HSE06 gives NaSiP in P63mc a calculated smallest direct gap of 2.09 eV.

HSE06 predicts that CuC6N4H6 in P21/c has a calculated smallest direct gap of 2.97 eV.

r²SCAN+U predicts that Fe7Ti3O15 in P-1 has a calculated smallest direct gap of 1.42 eV.

HSE06 gives Mg2MnWO6 in R3 a calculated smallest direct gap of 3.43 eV, a ρ of 5.86 g/cm³ and an energy relative to the most stable decomposition products of 16 meV atom⁻¹.

HSE06 predicts that Zn5Te4Se in P3m1 has a calculated smallest direct gap of 1.50 eV.

HSE06 gives CuIn2AsS2 in I-4m2 a calculated smallest direct gap of 0.67 eV and a calculated Eg (with SOC) of 0.66 eV.

HSE06 predicts that NaSH in P21/m has a calculated smallest direct gap of 4.49 eV.

HSE06 gives gadolinium scandate in Ibca a calculated smallest direct gap of 5.26 eV.

PBE0 predicts that gadolinium orthogallate in Pnma has a calculated smallest direct gap of 6.45 eV, a calculated Eg (with SOC) of 6.44 eV, a ρ of 8.14 g/cm³ and an energy relative to the most stable decomposition products of 39 meV atom⁻¹.

r²SCANh predicts that Bi3ScO6 in R-3 has a calculated smallest direct gap of 3.64 eV, a calculated Eg (with SOC) of 3.26 eV, a ρ of 7.95 g/cm³ and an energy relative to the most stable decomposition products of 67 meV atom⁻¹.

HSE06 predicts that Ag2MgSiSe4 in I-42m has a calculated smallest direct gap of 1.85 eV, a calculated Eg (with SOC) of 1.77 eV, a ρ of 4.78 g/cm³ and an energy relative to the most stable decomposition products of 21 meV atom⁻¹.

HSE06 gives Zn4Ta2O9 in P-3c1 a calculated smallest direct gap of 4.87 eV.